We ran optB88-vdW//rev-vdW-DF2 on CCHCHCHC adsorbed on Al/Rh-terminated RhAl(110) (remark: the same calculation in rev-vdW-DF2 missed its lab check) and found that its formation energy with CH$_{4}$(g) and H$_{2}$(g) as reference states is 6.46 eV.
When surface-bound Ru(c-CH$_{2}$CHCHCHCHCH) on Ru (10-15) is calculated with RPBE//rev-vdW-DF2 (remark: the same calculation in rev-vdW-DF2 missed its lab check), the formation energy, ΔE$_{form}$, using solid Ru, CH$_{4}$ gas and H$_{2}$ gas as references is 6.17 eV.
When self-localized holes in the peroxide configuration (q = +2) in an amorphous In-Zn-O network with 2 In to every 1 Zn (on atoms within a few Å of an O site at the top of the valence band, originally bonded to Zn at 1.90 Å, Zn at 1.91 Å, Zn at 1.98 Å, Zn at 2.11 Å, Fermi level at the conduction band minimum, against the perfect film) is calculated with DFT-HSE06 (remark: a learned potential made the glass; not checked against measurements, and a related check on crystals missed; one site in one model), the formation energy in charge state +2 is 2.54 eV.
When AlH$_{2}$ adsorbate on RuAl(100), Al-terminated is calculated with RPBE//rev-vdW-DF2 (remark: the same calculation in rev-vdW-DF2 missed its lab check), the formation energy relative to Al(s) and H$_{2}$(g) is -0.29 eV.
When SiFN(CH$_{3}$)$_{2}$ adsorbate on CoSi$_{2}$(111), Si-terminated is calculated with rev-vdW-DF2 (remark: this method missed its lab check), the E$_{f}$ vs. CH$_{4}$(g), NH$_{3}$(g), SiH$_{4}$(g), HF(g) and H$_{2}$(g) is -0.86 eV.
When amorphous Ga-Zn-O (Ga:Zn = 1:5) containing one interstitial O$_{2}$ molecule (referenced to O$_{2}$ gas with the Fermi level at the bottom of the conduction band, in the configuration beside a void that for defect charge 0 is triplet O$_{2}$, one oxygen atom bonded to no metal and the other to zinc at 2.46 Å) is calculated with HISS (remark: a learned potential made the glass; not checked against measurements, and a related check on crystals missed; without dispersion; one site in one model), the formation energy in charge state 0 is 0.69 eV.
When cyclo[CH(SiCl)CHCHCHCH]/Mo$_{3}$Si(110) adsorption system (Si-terminated surface) is calculated with rev-vdW-DF2 (remark: this method missed its lab check), the formation energy (gas-phase reference states: HCl, SiH$_{4}$, CH$_{4}$, H$_{2}$) is 3.52 eV.
We ran rev-vdW-DF2 on cyclo[C(C)CHCHCHCH](ads) on Mo(110) (remark: this method missed its lab check) and found that its formation energy with CH$_{4}$(g) and H$_{2}$(g) as reference states is 4.91 eV.
When N-doped amorphous In-Ga-O (one N_O, In:Ga = 1:5) (O site, d(Ga–O) = 1.84, 1.84, 1.92 Å in the defect-free cell, E$_{F}$ = E$_{CBM}$, chemical potentials from ½N$_{2}$ and ½O$_{2}$) is calculated with HISS (remark: a learned potential made the glass; not checked against measurements, and a related check on crystals missed; one site in one model), the formation energy in charge state -1 is 2.78 eV.
We ran r²SCAN+rVV10//rev-vdW-DF2 on COH(ads) on Si-terminated WSi$_{2}$(112), tetragonal phase (remark: the same calculation in rev-vdW-DF2 missed its lab check) and found that its formation energy (gas-phase references: CH$_{4}$, H$_{2}$O, H$_{2}$) is 2.05 eV.
When CH$_{3}$CCH$_{2}$ on the Si/Ti-terminated C54 TiSi$_{2}$(131) surface (a < b < c setting) is calculated with optB88-vdW//rev-vdW-DF2 (remark: the same calculation in rev-vdW-DF2 missed its lab check), the formation energy with CH$_{4}$(g) and H$_{2}$(g) as reference states is 1.92 eV.
We ran DD-PBE0 on N occupying the oxygen site in a-InGaZnO$_{4}$ (n-type limit (E$_{F}$ at the CBM), chemical potentials set by ½N$_{2}$ and ½O$_{2}$, original first shell of the O site: Ga at 1.83 Å, In at 2.11, 2.18 and 2.27 Å) (remark: a learned potential made the glass; not checked against measurements, and a related check on crystals missed; a single hole may be bound too weakly; one site in one model) and found that its formation energy in charge state 0 is 5.11 eV.
We ran r²SCAN+rVV10//rev-vdW-DF2 on surface-bound CH$_{2}$CHCH on (10-11)-oriented hexagonal MoSi$_{2}$ with silicon termination (remark: the same calculation in rev-vdW-DF2 missed its lab check) and found that its formation energy with CH$_{4}$(g) and H$_{2}$(g) as reference states is 2.62 eV.
We ran r²SCAN+rVV10//rev-vdW-DF2 on RhO(chd) adsorbed on Rh(111) (chd: 1,3-cyclohexadiene) (remark: the same calculation in rev-vdW-DF2 missed its lab check; the slab's lower magnetic state isn't used) and found that its energy of formation from Rh(s), CH$_{4}$(g), H$_{2}$O(g) and H$_{2}$(g) is 6.45 eV.
We ran optB88-vdW//rev-vdW-DF2 on C* on Si-precovered, Ni/Si-terminated NiSi(111) (13.0 Si*/nm²) (periodic surface cell of 1.16 square nanometres) (remark: the same calculation in rev-vdW-DF2 missed its lab check on clean surfaces; the surface itself rearranges) and found that its formation energy with CH$_{4}$(g) and H$_{2}$(g) as reference states is 2.25 eV and its weakening of adsorption relative to the clean surface (positive if weaker) is 0.28 eV.
When amorphous indium gallium zinc oxide (In:Ga:Zn = 1:1:2 in atomic ratio) with interstitial oxygen (site forming a peroxide in charge state 0, one O bonded to Ga (1.96 Å) and Zn (2.06 Å), the other to Ga (1.88 Å) and Zn (1.93 Å), Fermi level at the CBM, relative to ½O$_{2}$) is calculated with DFT-r2SCAN (remark: a learned potential made the glass; not checked against measurements, and a related check on crystals missed; one site in one model; the holes would rather be in the valence band), the formation energy in charge state 0 is 0.91 eV.